Ga3InAs2Sb2 (strain: −2%) | VASP (mBJ) | log10 of the direct eeh Auger coefficient: -27.68 cm⁶/s | log10 of the direct hole-hole-electron Auger recombination coefficient: -26.60 cm⁶/s | min(ΔE_ΓX, ΔE_ΓL): 0.142 eV
In4As3P (strain: +0.5%) | VASP (mBJ) | log10 of the direct eeh Auger coefficient: -28.70 cm⁶/s | log10 of the direct hole-hole-electron Auger recombination coefficient: -28.07 cm⁶/s | min(ΔE_ΓX, ΔE_ΓL): 0.943 eV
Ga2In2As3P at +0.5% strain | golden rule with model ε(q) on k·p from HSE with spin-orbit coupling, exact exchange interpolated by composition | log10 of the direct eeh Auger coefficient: -29.90 cm⁶/s
InSb at −2% strain | golden rule with model ε(q) on k·p from HSE with spin-orbit coupling, exact exchange interpolated by composition | log10 of the direct eeh Auger coefficient: -26.31 cm⁶/s | log10 of the direct hole-hole-electron Auger recombination coefficient: -25.95 cm⁶/s